Calculated properties

crystal  space group  case  functional  remark  result
Pr3Ru4Ge13  #223  -  r2SCAN meta-GGA  -  E_f -0.41 eV atom⁻¹
HfZr3N4  #221  (100) surface, slab: large  RPBE  -  DFT (RPBE) adsorption energy for H* -0.25 eV
BaZnSi3P4  #11  -  vdW-DF-cx  -  magnetic moment 0.00 Bohr magnetons per atom
TlLaTe2  #194  -  r2SCAN+rVV10  -  density 6.61 g/cm3; energy of cohesion 4.21 eV atom⁻¹
ZrTi2Ta2MoO14  P21/m  -  r2SCAN+rVV10  -  density 5.64 g/cm3; energy above the convex hull of competing phases 44 meV atom⁻¹; energy of cohesion 6.98 eV atom⁻¹
Al3VO6  #33  (021) surface  r2SCAN+U  may be polar  specific surface energy 1.80 J/m²
Gd2O2(SO4)  #15  -  HSE06 hybrid DFT  -  calculated minimum direct energy gap 7.05 eV
LuZr3N4  #221  -  r2SCAN meta-GGA  -  shear modulus 169 GPa; E 412 GPa
KBaPtBi  #40  -  r2SCAN+rVV10  -  density 7.10 g/cm3; energy above the convex hull of competing phases 139 meV atom⁻¹; energy of cohesion 3.59 eV atom⁻¹
Ca3GaO  #221  (110) surface  DFT (PBEsol)  -  specific surface energy 0.78 J/m²
Li13CuZr7N14  P3  neutral N vacancy, N-rich  r2SCAN meta-GGA  -  formation energy 3.79 eV
Cu9Al  #59  -  r2SCAN meta-GGA  -  bulk modulus B 153 GPa
NiPd4Pt8Al  R-3m  -  r2SCAN meta-GGA  -  E_f -0.22 eV atom⁻¹
β-YAl3  #166  elements: metals  r2SCAN meta-GGA  -  lowest antisite pair formation energy 3.24 eV
Cs2MgGeTe2Se2  #113  -  DD-r2SCANH with spin-orbit coupling  -  calculated electronic band gap 2.36 eV
MgCo4Si2  #136  double counting: fixed, kelvin: 600  r2SCAN+DMFT at 600 K with a fixed double counting  -  share of the density of states projected onto magnetic ions at the poorer gap edge in dynamical mean-field theory (0 if there is no gap or a wide band sets it) 0.00 %